DFT results

SiH₂N(C(CH₃)(NCH₃))(CH₃) at the Co/Si-terminated CoSi(100) surface by optB88-vdW//rev-vdW-DF2 (remark: the same calculation in rev-vdW-DF2 missed its lab check) -> ΔE_form (ref. CH₄(g), NH₃(g), SiH₄(g), H₂(g)) 1.52 eV
amorphous Hf2Si2O5N2, reaction Si-N + H2O → Si-OH + H-N of one molecule with one Si-N bond, at one 1.69 Å bond picked as typical, with the attacked Si bonded to 2 O and 2 N, and the leaving N to 3 Si at angles of 120° and 151° to the bond by transition-state theory on r2SCAN+rVV10 (remark: not checked against measurements; a learned potential made the glass; other bonds change too; the search is unsure in glasses with a metal; includes the molecule's move from another atom, where it may react more easily; the attacked bond doesn't fully break; no tunnelling or back reaction) -> log10 of the reaction rate constant k in s⁻¹ at 400 °C, starting from the molecular precursor state beside the bond -9.7, log10 of the reaction rate constant k in s⁻¹ at 900 °C, starting from the molecular precursor state beside the bond -0.3
gas-phase dissociative electron attachment e⁻ + SiMeBr2 → SiMeBr⁻ + Br by B2GP-PLYP-D3(BJ)//ωB97X-D3(BJ) (remark: not checked against measurements) -> thermochemical threshold at 0 K 1.73 eV
nickel monosilicide (Pnma), Ag-for-Ni substitution (AgNi) by DFT-PBEsol (remark: not checked against measurements) -> defect formation energy relative to the lowest-energy Ag site at the Ni-rich limit where a native defect becomes spontaneous 1.93 eV, defect formation energy relative to the lowest-energy Ag site at the Si-rich limit where a native defect becomes spontaneous 0.00 eV, ΔEf relative to the most stable Ag site (midpoint chemical potentials) 0.00 eV